DFT-r2SCAN run on cubic AlMo₃ [Pm-3n, #223], V_Mo–He complex (remark: not checked against measurements) finished: log10 of the vacancy-to-host-atom ratio at which half of the helium is trapped at 100 °C = -48.7, log10 of the vacancy-to-host-atom ratio at which half of the helium is trapped at 400 °C = -27.1, log10 of the vacancy-to-host-atom ratio at which half of the helium is trapped at 800 °C = -16.9
r2SCAN+rVV10//rev-vdW-DF2 run on SiFI₂* dissociation to SiFI* and I* on C54-phase TiSi₂(131) with mixed Si/Ti termination (indexed with a < b < c) (remark: the same calculation in rev-vdW-DF2 missed its lab check) finished: Ea from the adsorbed reactant = 0.07 eV
DFT-r2SCAN run on amorphous In-Zn-O with In:Zn = 1:2, In atom (bonded to 5 O; 3.93 Å from the defect) at an O vacancy (charge 0; the missing O was bonded to 2 In and 2 Zn; nearest metals In at 1.5 Å, Zn at 1.9 Å, Zn at 2.4 Å, In at 2.5 Å and Zn at 2.9 Å) (remark: not checked against measurements; a learned potential made the glass; includes a lasting rearrangement of the glass; with the core hole its sign may differ) finished: initial-state chemical shift of the In 1s binding energy from its mean in the defect-free film = -0.08 eV, initial-state indium 1s core-electron binding energy minus that of the same atom without the defect = -0.14 eV
DFT-r2SCAN run on cubic GaSb [F-43m, #216], interstitial H at the core of the 90° Shockley partial dislocation with Sb core atoms, Burgers vector 1/6⟨112⟩, line along ⟨110⟩, glide plane (111), core structure: glide set, with the double-period reconstruction, one defect per 17.3 Å of line finished: shortest interatomic distance to H at the core in charge state -1 = 1.73 Å, q_Löwdin(H) at the dislocation core, defect charge q = -1 = -0.10 e, separation between the most favourable binding site and the centre of the dislocation core in charge state -1 = 2.2 Å, Voronoi excess volume, before segregation, of its most favourable core site at charge -1 = 3.0 %
r2SCAN+rVV10 run on β-Si3N4(0001) with 6.0 NH2 and 6.0 NH per nm², loss peak (mostly the N-H stretch of hydrogen-bonded NH2 bonded to Hf and Si) in the infrared difference spectrum (after less before, reacting groups only, field normal to the surface, 20 cm-1 line width) of the step N-HfCl(NH2)2* + NH3 → N-Hf(NH2)3* + HCl (earlier: HfCl4 binds at N-H and loses Cl as HCl, then NH3 replaces the grafted group's Cl with NH2, releasing HCl (twice)), 1.5 nm² cell (remark: such values missed their lab check in r2SCAN+rVV10; the product may have lower forms) finished: harmonic frequency = 3172 cm-1
DFT-r2SCAN run on InAlP₂ in the P-4m2 structure with 6.25% substitution of Al by Be (6.8×10²⁰ cm⁻³), ordered alloy phase, periodic dopants in the neutral charge state, lattice vectors of the r2SCAN-relaxed undoped host (remark: not checked against measurements) finished: mean lattice strain Δa/a on cell relaxation = -0.249 %, eigenstrain along the c axis = -0.017 %, strain normal to the c axis if the cell were allowed to relax = -0.366 %, linear lattice strain per unit dopant concentration = -3.66 Å^3, calculated bandgap variation arising from impurity-induced lattice strain alone = -0.025 eV
r2SCAN with semicore states run on amorphous mixed oxide of indium, gallium and zinc in the atomic proportions 2:1:2, In atom (bonded to 6 O at 2.06 to 2.53 Å), undefected host, quenched structure no. 5 (remark: such values missed their lab check, which had only other elements; a learned potential made the glass) finished: C_Q(¹¹⁵In) = -214 MHz
RPBE//rev-vdW-DF2 run on Zn(C2H5)2 adsorbed on Rh(111) precovered with 2.5 Me-amd per nm², 1.57 nm² cell, Me-amd: N,N'-dimethylacetamidinate (remark: the same calculation in rev-vdW-DF2 missed its lab check on clean surfaces; it may split as it lands) finished: Ead (negative = bound) = 1.47 eV
DFT-r2SCAN run on zinc-blende AlAs [F-43m], O on As's site next to a vacancy of Al, charge -2, C3v symmetry, local vibrational mode: the 4th highest of 4, 2-fold degenerate, in a phonon gap finished: fractional contribution to the mode's kinetic energy from the largest contributor of 3 aluminum atoms 1.93 Å from the defect's oxygen = 0.16, KE(Al)/KE(mode) for Al at 1.93 Å from defect O (2nd highest ratio of 3 such atoms) = 0.16, KE(Al)/KE(mode) for Al at 1.93 Å from defect O (3rd highest ratio of 3 such atoms) = 0.15, fractional contribution of the defect's oxygen atom to the kinetic energy of the mode = 0.13, largest single-atom fractional contribution to the kinetic energy of the mode among 5 nearby arsenic atoms = 0.05, fractional contribution of a nearby arsenic atom to the kinetic energy of the mode (2nd highest of 5 such contributions) = 0.04
rev-vdW-DF2 run on (CH₃)₃CNH₂* → CH₃C(CH₂)(CH₃)NH₂* + H* on Mo(110) precovered with 10.7 O/nm², A = 1.12 nm² (remark: this method missed its lab check on clean surfaces' barriers; the layer has a lower arrangement that the search missed; the layer rearranges into a higher form than its reference, and a lower one may exist) finished: Ea from the adsorbed reactant = 1.03 eV, difference in gas-referenced transition-state energy between the covered and clean surfaces (covered − clean) = 0.29 eV
r2SCAN+rVV10 run on cubic ordered Mg₀.₇₅Cd₀.₂₅Te [P-43m, #215], Al_Mg center, ordered phase of the alloy finished: no. of unpaired e⁻ (charge +1) = 0.0, no. of unpaired e⁻ (charge 0) = 1, no. of unpaired e⁻ (charge -1) = 0.0
PBEsol ΔSCF on HSE06 geometries run on non-crystalline Al₂O₃ layer over a non-crystalline InGa₃Zn₂O₈ underlayer, Al atom (bonded to 4 O at 1.77 to 2.01 Å and 1 N at 2.01 Å; bonded to the added N; 0.1 Å into the amorphous InGa3Zn2O8 from the interface) at N on O's site with added H (charge 0; 1.0 Å into the amorphous InGa3Zn2O8 from the interface) in a stack (remark: atoms' shifts narrowly missed their lab check; one small model of the interface; the frozen core made Al's shifts 12% off in test molecules; includes this model's interface dipole) finished: Al 2p binding energy shift relative to the average inside the defect-free amorphous Al₂O₃ = -0.12 eV, initial-state component of the Al 2p binding-energy shift, referenced to the average peak position inside the pristine a-Al₂O₃ = 0.15 eV, Al 2p final-state shift, referenced to the mean peak position in the interior of the pristine amorphous Al₂O₃ = -0.27 eV
r2SCAN with half a core hole run on amorphous mixed oxide of indium, gallium and zinc in the atomic proportions 1:1:4, hydroxyl's O at interstitial H (charge +1) (remark: such values missed their lab check; a learned potential made the glass; most sites include a lasting rearrangement of the glass) finished: O K-edge onset (σ = 0.25 Mb, 1 eV broadening, calibrated to expt. ZnO peak, avg. of 23 sites) = 533.64 eV, O K-edge onset (σ = 0.25 Mb, 1 eV broadening, calibrated to expt. ZnO peak, min. of 23 sites) = 532.22 eV, max E_onset of the O K edge (23 sites, σ_abs = 0.25 Mb, broadening 1 eV, aligned to exp. ZnO peak) = 534.30 eV, 1σ spread in the O K-edge onset energy across 23 sites = 0.51 eV, mean O K-edge onset energy of the 4 sites coordinated by 1 Ga and 2 Zn (at a cross section of 0.25 Mb, 1 eV broadening, aligned to the experimental ZnO peak) = 534.03 eV, mean O K-edge onset energy of the 6 sites coordinated by 1 In and 2 Zn (at a cross section of 0.25 Mb, 1 eV broadening, aligned to the experimental ZnO peak) = 533.46 eV
rev-vdW-DF2 run on Sc in place of one Si atom 4.2 Å below the Ru/Si-terminated CsCl-type RuSi(110) surface finished: Sc height above the topmost atoms of the clean surface = -4.18 Å, Sc displacement from the ideal lattice site = 0.03 Å, closest scandium–ruthenium contact distance = 2.59 Å, closest scandium–silicon contact distance = 2.91 Å, QTAIM charge of Sc = 1.34 e, largest atomic displacement in the host lattice = 0.14 Å
LAK on r2SCAN geometries run on amorphous In-Ga-O with In:Ga = 2:1, O atom (bonded to 4 In; 2.61 Å from the defect) at two interstitial H from a split H2 (charge 0; as one H on metal and a hydroxyl; the metals nearest to either H are In at 1.8 Å, Ga at 2.6 Å, In at 2.7 Å, In at 2.7 Å and In at 2.8 Å) (remark: such values missed their lab check; a learned potential made the glass; the sign means little, as η is near 1) finished: ¹⁷O quadrupolar coupling constant C_Q = 2.74 MHz
r2SCAN+rVV10 run on hydroxylated α-cristobalite SiO₂(101) (single silanols, 4.9 OH/nm²), band of the symmetric Si-C stretch of CH3 bonded to Si (mixed with the symmetric Si-O stretch of O bonded to two Si; motion of the slab's own bonds; one mode per cell) at the reacting site after the step O-H* + SiMe3(NC4H8) → O-SiMe2(NC4H8)* + CH4, simulation cell of 1.6 nm² (remark: the product may have lower forms; less sure, as it couples to atoms that were held) finished: share of the assigned vibration in the band = 47 %